formula	symmetry	system	observed	theory	remark	result
InGaZnO4 quenched into the amorphous state at 270 K ps⁻¹	-	In atom (neighbours O at 2.08, 2.15, 2.18 and 2.38 Å; nearest metal Ga at 2.99 Å; 1.13 Å from the defect) with the most spin in its sphere at an O vacancy (charge +1; the missing O was bonded to 2 In and 1 Ga; nearest metals In at 1.1 Å, In at 2.4 Å, Ga at 2.9 Å, Ga at 3.3 Å and Zn at 3.7 Å)	-	r²SCAN	a learned potential made the glass; the structure isn't a minimum in HSE06; this form is never the stable one in HSE06	net s spin on the atom (in its PAW sphere) 0.101 electrons; net p spin on the atom (in its PAW sphere) 0.055 electrons; net d spin on the atom (in its PAW sphere) 0.007 electrons
gaseous W(CO)2(N2)	-	name: dicarbonyl(dinitrogen)tungsten	-	B2GP-PLYP-D3(BJ)//ωB97X-D3(BJ)	not checked against measurements	vertical ionization energy 7.89 eV; adiabatic ionization energy 7.90 eV; vertical electron affinity 1.68 eV; adiabatic electron affinity 1.79 eV; anion vertical detachment energy 1.80 eV
the reaction MoCp(CO)2(NO)* → MoCp(CO)(NO)* + CO* on Mo(110) precovered with 11.4 O per nm²	-	1.75 nm² cell	-	rev-vdW-DF2	this method missed its lab check on clean surfaces' barriers; the layer has a lower arrangement that the search missed; the barrier may be too high, as the path starts above the reactants' lowest state; the layer rearranges into a higher form than its reference, and a lower one may exist; the clean surface's cell may differ in width	energy of the transition state less that on the clean surface, both relative to the gas 3.66 eV
gas-phase dissociative ionization e⁻ + InMe(dmp) → In(dmp)⁺ + CH3 + 2 e⁻	-	dmp: 3-dimethylaminopropyl	-	PBE0-D3(BJ)//ωB97X-D3(BJ)	not checked against measurements	thermochemical threshold energy at 0 K 7.45 eV
Langmuir–Hinshelwood step RhCl(PF3)2* + H* → Rh(PF3)2* + HCl* on the Si termination of RhSi(011) (structure type MnP, lattice constants b < a < c)	-	-	-	harmonic transition-state theory on optB88-vdW//rev-vdW-DF2	the same calculation in rev-vdW-DF2 missed its lab check on barriers	log10 of the forward rate constant in s⁻¹ (200 °C, per site at unit coverages) -0.4; log10 of the forward rate constant in s⁻¹ (300 °C, per site at unit coverages) 2.0; log10 of the forward rate constant in s⁻¹ (400 °C, per site at unit coverages) 3.8; log10 of the backward rate constant in s⁻¹ (300 °C, per site at unit coverages) 7.9
gaseous tris(isopropylcyclopentadienyl)lanthanum (La(iPrCp)3)	-	C atom (bonded to 3 H and C; the lower in binding energy of 2 such; one of 4 alike), isolated molecule	-	RPBE ΔSCF on r2SCAN+rVV10 geometries	its lab check passed, but lacked some of these elements	core-level C 1s binding energy (from the vacuum level, calibrated to one measured line) 290.09 eV; core-level C 1s binding-energy shift (relative to C bonded to 4 H in gaseous CH4) -0.75 eV
amorphous multicomponent oxide with In, Ga and Zn cations in a mole ratio of 1:2:1	-	O atom (neighbours Ga at 1.85 Å (which has 4 O), Ga at 1.88 Å (4 O), Zn at 2.05 Å (5 O); 2.89 Å from the defect) at an O vacancy holding one H (charge 0; as H on metal; the missing O was bonded to 1 In and 2 Ga; nearest metals In at 1.7 Å, Ga at 1.8 Å, In at 2.7 Å, Ga at 2.8 Å and Ga at 3.3 Å)	-	r²SCAN	a learned potential made the glass; it may ionize in a larger cell; this form is never the stable one in HSE06	net s spin on the atom (in its PAW sphere) 0.011 electrons; net p spin on the atom (in its PAW sphere) 0.056 electrons
rearranged configuration of F-bearing a-HfO2 after HF adsorption at 6.7 molecules/nm²	-	reaction HF(g) → HF(surface, split or whole), lateral cell area of 1.20 nm²	-	rev-vdW-DF2//r2SCAN+rVV10	not checked against measurements; a rebuilt layer, which a real surface needn't reach; one patch of a glass that a learned potential made	mean reaction energy (from zero up to this coverage) -1.12 eV; mean reaction energy (from 5.0 per nm² up to this coverage) -1.04 eV
SiO2 glass with six Si atoms per OH group (represented by Si36O75H6)	-	one Kr atom, min.-energy site, 1 cell, d(center–nearest atom) = 3.53 Å in pristine glass, min. contact d(Kr···O) = 3.55 Å	-	PBE0-D3(BJ) on r2SCAN+rVV10 geometries	not checked against measurements; the glass is a bond-switching model	solution energy (from the free gas, negative if bound) -0.35 eV
amorphous multicomponent oxide with In, Ga and Zn cations in a mole ratio of 2:3:1	-	In atom (with a share of the trapped electrons; neighbours O at 2.15, 2.17, 2.18, 2.22 and 2.31 Å; nearest metal Ga at 2.84 Å; 2.53 Å from the defect) at an O vacancy holding one H (charge -1; as H on metal; the missing O was bonded to 1 In and 2 Ga; nearest metals Ga at 1.6 Å, Ga at 2.2 Å, In at 2.5 Å, Ga at 2.7 Å and Ga at 3.5 Å)	-	r²SCAN	not checked against measurements; a learned potential made the glass; it may ionize in a larger cell; metals trap two of the electrons, and in HSE06 such forms are almost never as stable as charge +1; without the cell's charged background, about 0.2 eV higher per unit of positive charge; with the core hole its sign may differ	initial-state In 1s binding-energy shift (relative to its element's mean in the defect-free film) 0.36 eV; initial-state In 1s binding-energy shift (relative to the same atom without the defect) 0.09 eV
a free-standing (111) film of 5 cation layers cut from monoclinic (P21/c) ZrO2	-	with 2 H2O taken up on each face per 49 Å² cell	-	one-shot HSE06 on r2SCAN+rVV10 orbitals and geometries	not checked against measurements	energy relative to the bulk monoclinic (P21/c) phase and free H2O at 0 K 109.4 meV per cation
amorphous multicomponent oxide with In, Ga and Zn cations in a mole ratio of 1:1:4	-	O atom (bonded to 3 In and 1 Zn at 1.94 to 2.16 Å), melt-quench model no. 2, without defects	-	r2SCAN with semicore states	such values missed their lab check; a learned potential made the glass	quadrupole coupling C_Q of ¹⁷O 1.67 MHz
polar Pca2₁ phase of Hf0.5Zr0.5O2 with 12.5 cat.% Gd and 12.5 cat.% Ta	-	zero stress, single Hf12Zr12Gd4Ta4O64 SQS cell, homogeneous polarization switching with polar and spacer layers interchanged	-	GGA-PBEsol	not checked against measurements; another path to the same state is lower	switching barrier 70.4 meV per formula unit
pristine W(110)	-	C atom (in C2H5Al; bonded to 2 H, C and Al) of reacted AlEt3 (split into C2H5Al (on W) and 2 × C2H5 (on W)), adsorbed at an areal density of 0.88/nm²	-	RPBE ΔSCF on r2SCAN+rVV10 geometries	not checked against measurements; other products may be lower; a charge-transfer final state, so the main line may lie higher	core-level C 1s binding-energy shift (relative to C bonded to 2 H, C and Al in gaseous AlEt3, after adding the adsorbate-free surface's work function) -0.90 eV
NH2/H-terminated AlN(10-10) (one NH2 on each surface Al, one H on each surface N)	-	band of the Al-N stretch of NH bonded to Al and Hf (mixed with the motion of the slab's own bonds; one mode per cell) at the reacting site after the step N-H* + Hf(NEtMe)4 → N-Hf(NEtMe)3* + HNEtMe, lateral cell size 0.9 nm²	-	rev-vdW-DF2	not checked against measurements; the product may have lower forms	infrared intensity (per cell, field normal to the surface) 47 km/mol
Sr-Ti co-doped wurtzite AlN with 25% Sr and 25% Ti on the cation sites	-	stress-free, Al24Sr12Ti12N48 SQS supercell, one configuration	-	r2SCAN+rVV10	-	mean Born effective charge of Al (perpendicular to c) 2.75 e; mean Born effective charge of Al (along c) 2.86 e; mean Born effective charge of Sr (perpendicular to c) 2.36 e; mean Born effective charge of Sr (along c) 2.42 e; mean Born effective charge of Ti (perpendicular to c) 3.46 e; mean Born effective charge of Ti (along c) 3.38 e
Si-I	-	defect pair of a substitutional Sn atom and a substitutional Zn atom, charge -1, spin 1/2, about C3v symmetry, nucleus: Si with 4 Si at 2.35 to 2.36 Å, 5.89 Å from the atom with the most spin, mean of 3 alike	-	HSE	the isotropic part lacks core polarization	principal ²⁹Si hyperfine value (smallest in size) -15.0 MHz; principal ²⁹Si hyperfine value (middle in size) -15.6 MHz; principal ²⁹Si hyperfine value (largest in size) -27.1 MHz
Ti on Se's site in free-standing monolayer 1T-PtSe2	-	-	-	rev-vdW-DF2	depends on the cell's size; the same atoms are lower as another defect; not checked against measurements	formation energy when neutral (from hcp Ti and solid Se) 0.70 eV
diamond-cubic Ge	No. 227	substitutional N atom, M_tot = 1 μ_B at q = 0, M_tot = 0 μ_B at q = -1, metastable state at q = 0	-	r²SCAN	from an extrapolated curve; such barriers missed their lab check, and real ones can be far lower	Marcus capture barrier (hole capture at charge -1) 0.00 eV
a parallel bilayer of WS2 sliding from AbA BcB to AbA CaC stacking	-	under a vertical pressure of 8 GPa, sites lettered from the bottom, anions in capitals	-	optB86b-vdW	not checked against measurements; sensitive to the choice of valence shells	energy of a shear domain wall (Frenkel-Kontorova model) 1.916 eV/nm; energy of a tensile domain wall (Frenkel-Kontorova model) 3.045 eV/nm; width of a tensile domain wall (Frenkel-Kontorova model) 3.43 nm
lone Cu adatom on a suspended h-BN sheet, one layer thick, with a tetravacancy of one N and its three neighbours, its 6 edge atoms each saturated with one H	-	-	-	rev-vdW-DF2 on r2SCAN+rVV10 geometries	the same calculation in r2SCAN+rVV10 missed its lab check	binding energy (at its deepest site, against the free atom, positive if bound) 0.42 eV; energy relative to the free atom (at the transition state for passing through) 0.26 eV; energy relative to an adatom on the pristine sheet (at its deepest site) -0.08 eV; energy relative to an adatom on the pristine sheet (at the transition state for passing through) 0.61 eV
gas-phase dissociative ionization e⁻ + MoOCl(OtBu) → MoO(OtBu)⁺ + Cl + 2 e⁻	-	-	-	B2GP-PLYP-D3(BJ)//ωB97X-D3(BJ)	not checked against measurements	thermochemical threshold energy at 0 K 11.71 eV
hexagonal close-packed Zn	-	-	a = 2.66, c = 4.95 Å (hcp)	RPBE	-	lattice constant a 2.675 Å; lattice constant c 5.168 Å
β-Si3N4(0001) surface with 6.0 NH2 and 6.0 NH groups per nm²	-	B atom (in BClH2N; bonded to N and Cl, and to N of the surface) of the adsorbed product of the step N-BCl2* + NH3 → N-BCl(NH2)* + HCl (earlier: BCl3 binds at N-H and loses Cl as HCl), adsorbed at an areal density of 0.67/nm²	-	HSE06 ΔSCF on r2SCAN+rVV10 geometries	not checked against measurements; the product may have lower forms	core-level B 1s binding-energy shift (relative to B bonded to 3 Cl in gaseous BCl3) -4.87 eV